Calculated properties

DFT (r2SCAN) predicts that a Zn atom (neighbours O at 1.88, 1.90 and 1.92 Å; nearest metal Ga at 2.80 Å; 2.3 Å from the defect) at an O vacancy (charge +1; the missing O was bonded to 1 In and 3 Zn; nearest metals In at 1.6 Å, Zn at 1.9 Å, Zn at 2.3 Å, Zn at 2.4 Å and Ga at 3.6 Å) in a-InGaZnO4 (cooling rate 270 K/ps) (remark: a learned potential made the glass; this form is never the stable one in HSE06) has a Ns↑ − Ns↓ in the atom's PAW sphere of -0.002 electrons, a spin-up minus spin-down p occupancy of the atom's PAW sphere of 0.001 electrons and a d component of the site-projected spin magnetisation (PAW sphere) of 0.008 electrons.